DFT results

[AM05] wurtzite SiGe in P6₃mc, under 1 GPa pressure: wavenumber of the lowest-lying optical phonon at the Brillouin zone centre (negative if imaginary) = 72.47 cm⁻¹
[PBEsol] InAl₃Sb₂As₂ in P3m1: wavenumber of the lowest-lying optical phonon at the Brillouin zone centre (negative if imaginary) = 30.53 cm⁻¹, κl,avg (300 K) = 10.08 W m⁻¹ K⁻¹, 300 K lattice thermal conductivity (LTC) transverse to the c axis = 12.66 W m⁻¹ K⁻¹, c-axis lattice thermal conductivity at 300 K = 4.931 W m⁻¹ K⁻¹, directionally averaged lattice thermal conductivity at 300 K without isotope scattering = 10.12 W m⁻¹ K⁻¹
[SevenNet-l3i5 (machine-learned potential)] CaLaNi₂Si₄ in Amm2, +3% biaxial strain parallel to (100): wavenumber of the lowest-lying optical phonon at the Brillouin zone centre (negative if imaginary) = 63.35 cm⁻¹
[MACE-MPA-0 (machine-learned potential)] Ca2HfOS3 in Immm: wavenumber of the lowest-lying optical phonon at the Brillouin zone centre (negative if imaginary) = -113.9 cm⁻¹
[PBEsol] MgSc₂HfO₆ in R3̄: wavenumber of the lowest-lying optical phonon at the Brillouin zone centre (negative if imaginary) = 130.5 cm⁻¹, ⟨ε∞⟩ = 4.158, n∞ (orientational average) = 2.039, signed birefringence (nε − nω) = -0.349
[PBEsol] CdZn3S3Se in R3m: wavenumber of the lowest-lying optical phonon at the Brillouin zone centre (negative if imaginary) = 63.04 cm⁻¹, ⟨ε∞⟩ = 6.520, κl,avg (300 K) = 11.65 W m⁻¹ K⁻¹, 300 K lattice thermal conductivity (LTC) transverse to the c axis = 11.60 W m⁻¹ K⁻¹, c-axis lattice thermal conductivity at 300 K = 11.73 W m⁻¹ K⁻¹, directionally averaged lattice thermal conductivity at 300 K without isotope scattering = 12.13 W m⁻¹ K⁻¹
[r2SCAN] Ni₂Zn₂Ge in P3̄m1: wavenumber of the lowest-lying optical phonon at the Brillouin zone centre (negative if imaginary) = 122.8 cm⁻¹
[PBEsol] stannite-type Cu₂HgSnTe₄, +2.25% biaxial strain parallel to (001): wavenumber of the lowest-lying optical phonon at the Brillouin zone centre (negative if imaginary) = 36.44 cm⁻¹
[r2SCAN] CdZnSi₂SbP₃ in P1, under 4 GPa pressure: wavenumber of the lowest-lying optical phonon at the Brillouin zone centre (negative if imaginary) = 66.86 cm⁻¹
[HSE06] Ti₂Ge in I4/mcm, in the unit cell of Hf₂Ge: wavenumber of the lowest-lying optical phonon at the Brillouin zone centre (negative if imaginary) = -82.92 cm⁻¹
[PBEsol] NaIrSSe in R3m: wavenumber of the lowest-lying optical phonon at the Brillouin zone centre (negative if imaginary) = 110.4 cm⁻¹
[EAM (force field)] L12 Pt₃Ti in Pm3̄m: wavenumber of the lowest-lying optical phonon at the Brillouin zone centre (negative if imaginary) = 92.20 cm⁻¹
[PET-OMat-S (machine-learned potential)] HfTiCo₂W₂ in Imm2: wavenumber of the lowest-lying optical phonon at the Brillouin zone centre (negative if imaginary) = 63.53 cm⁻¹
[r2SCAN] Pt2Ge2TeS in P21, at 10 GPa: wavenumber of the lowest-lying optical phonon at the Brillouin zone centre (negative if imaginary) = 97.56 cm⁻¹
[HSE06] TaMoNiAl in F4̄3m: wavenumber of the lowest-lying optical phonon at the Brillouin zone centre (negative if imaginary) = 176.7 cm⁻¹
[r²SCAN+D3(BJ)] V₂Se in P4/nmm: wavenumber of the lowest-lying optical phonon at the Brillouin zone centre (negative if imaginary) = 42.63 cm⁻¹